Calculated properties

formula, space group, case, method, result
Hf4CuZn3, P4/mmm, -, DFT (r2SCAN), "near-Fermi-level density of states (DOS, window half-width ≈ 0.2 eV) 0.757 states/eV per atom"
Mg3Y3IrZn2, #157, "neutral Zn-on-Y antisite (Zn(Y)), cell size N_atoms = 27", DFT (r2SCAN), mean outward relaxation of the nearest neighbours around the defect -0.039 Å; largest host-atom relaxation distance 0.090 Å
La3Ru, #62, "Au substituting for Ru (Au(Ru)), 1/8 substitution", r²SCAN+rVV10, "near-Fermi-level density of states (DOS, window half-width ≈ 0.4 eV) 1.081 states/eV per atom"
YCu4, I4/mmm, "(001) surface, 8.9 Å film", DFT (r2SCAN), "near-Fermi-level density of states (DOS, window half-width ≈ 0.2 eV) 0.547 states/eV per atom"